Computed values

Crystal  Symmetry  System  Method  Remark  Result
CoNiCu2  Imm2  +3% uniaxial strain along [001], other dimensions held  GGA-PBEsol  doubtful  E_strain 8.525 meV atom⁻¹
1T-SnS2  -  [1-100] axis strained uniaxially by +1%  PBEsol+D3  -  E_strain 0.791 meV atom⁻¹; stress along the uniaxial loading direction (positive for tension) 1.151 GPa
Cd10 S1 Se9  Cm, no. 8  applied [010]–[100] shear of +3%  SevenNet-0 (machine-learned potential)  -  E_strain 1.241 meV atom⁻¹; τ 0.448 GPa
beta-Y2Si2O7  C2/m  +1.5% biaxial strain in the (001) plane  PET-MAD-S 1.6+D3(BJ) (machine-learned potential)  -  E_strain 3.749 meV atom⁻¹; half-trace of the in-plane stress tensor (compression negative) 3.067 GPa
Fe3 Ni8 Pt1  Pmmm, no. 47  (001) plane strained biaxially by +3%, remaining dimensions unchanged  MACE-MPA-0 (machine-learned potential)  -  E_strain 27.67 meV atom⁻¹; half-trace of the in-plane stress tensor (compression negative) 11.70 GPa
Bi1 Ge1 Sb1 Te4  -  2D sheet, -1% in-plane biaxial strain  PET-OMAD-S (machine-learned potential)  -  E_strain 1.159 meV atom⁻¹; average in-plane stress (tensile positive) -0.848 N/m
C15 NbCr2  Fd-3m  +1% biaxial strain in the (001) plane  SevenNet-l3i5 (machine-learned potential)  -  E_strain 1.963 meV atom⁻¹; half-trace of the in-plane stress tensor (compression negative) 2.224 GPa
Ge3 O8 Si1  Immm, no. 71  (001)-plane biaxial strain: -1.5%  rigid-ion Morse (force field)  -  E_strain 8.876 meV atom⁻¹; half-trace of the in-plane stress tensor (compression negative) -10.67 GPa
cubic double perovskite Sr2GaTaO6  -  (110)-plane biaxial strain: +1%  PET-OMat-S (machine-learned potential)  -  E_strain 2.408 meV atom⁻¹; half-trace of the in-plane stress tensor (compression negative) 2.978 GPa
cubic BaF2  -  (110)-plane biaxial strain: -2%  MACE-MPA-0 (machine-learned potential)  -  E_strain 4.670 meV atom⁻¹; half-trace of the in-plane stress tensor (compression negative) -1.814 GPa
CoAgCu2  C2/m  +3% biaxial strain in the (001) plane  EAM (force field)  -  E_strain 3.621 meV atom⁻¹; half-trace of the in-plane stress tensor (compression negative) 1.305 GPa
Mo1 P4 Ta1 V2  P-6m2, no. 187  (0001)-plane biaxial strain: -2%  PET-MAD-S 1.6 (machine-learned potential)  -  E_strain 11.53 meV atom⁻¹; half-trace of the in-plane stress tensor (compression negative) -6.864 GPa
S6 Sn2 Ti1  P-3m1, no. 164  (0001)-plane biaxial strain: +1.2%  PBE+D3(BJ)  -  E_strain 2.752 meV atom⁻¹; half-trace of the in-plane stress tensor (compression negative) 1.797 GPa
Hf1 N3 Ti1 Zr1  Imm2, no. 44  uniaxial [100] strain of +1.6%, laterally clamped  PET-OMAD-S (machine-learned potential)  -  E_strain 3.412 meV atom⁻¹; stress along the uniaxial loading direction (positive for tension) 6.219 GPa
Ge4 S1 Se3  Pm, no. 6  (001)-plane biaxial strain: -2%  rev-vdW-DF2  -  E_strain 6.298 meV atom⁻¹; half-trace of the in-plane stress tensor (compression negative) -2.222 GPa
Ba2 O9 Sr1 Ti3  Cmmm, no. 65  uniaxial [100] strain of +1.6%, laterally clamped  rigid-ion Morse (force field)  -  E_strain 3.000 meV atom⁻¹; stress along the uniaxial loading direction (positive for tension) 4.697 GPa